Task: estimate the rev-vdW-DF2 result for the band of the O-C stretch of CH3 bonded to O (the 2nd highest in wavenumber of 3 such; one mode per cell) at the reacting site before the step O-H* + O-Hf(OMe)3* → (O)2Hf(OMe)2* + MeOH (earlier: Hf(OMe)4 monomer binds at O-H and loses OMe as MeOH) on amorphous SiO2 with 4.1 OH per nm² (1.5 nm² cell) (remark: such values missed their lab check in r2SCAN+rVV10; one small patch, and a learned potential made the glass).
Answer: harmonic frequency ω 1113 cm-1

Q: What does LDA give for polar orthorhombic (Pca21) Hf<sub>0.5</sub>Zr<sub>0.5</sub>O<sub>2</sub> with La on 12.5% of the cation sites and compensating vacancies on 3.12% of the O sites ((111) film at 0% biaxial strain, one quasi-random Hf14Zr14La4O62 cell, uniform polarization reversal with oxygen crossing the cation planes, through Pbcm) (remark: not checked against measurements; includes an atom's hop to another site)?
A: The polarization reversal barrier is 180.7 meV per formula unit, the energy offset of the reversed-polarization state from the starting state, without dopant migration is 54.4 meV per formula unit and the P<sub>s</sub> = ΔP/2 along the c axis is 75.2 μC cm⁻².